DFT results

r2SCAN+rVV10//rev-vdW-DF2 run on the reaction MoO2F2* → MoOF2* + O* on Mo(110) precovered with 23.2 B per nm², 1.12 nm² cell (remark: the same calculation in rev-vdW-DF2 missed its lab check on clean surfaces' barriers) finished: transition-state level on the energy profile, with the gas-phase reactant as zero = -1.23 eV
optB88-vdW//rev-vdW-DF2 run on reaction Ru(C6H6)(chd)* → Ru(cyclo[CH2CHCHCHCHCH])(C6H6)* + H* on Ru(0001) precovered with 10.1 H per nm², 1.59 nm² cell, chd: 1,3-cyclohexadiene (remark: the same calculation in rev-vdW-DF2 missed its lab check on clean surfaces' barriers; the search may have missed a lower arrangement of the layer; any barrier to entering the layer is left out) finished: transition-state level on the energy profile, with the gas-phase reactant as zero = -0.31 eV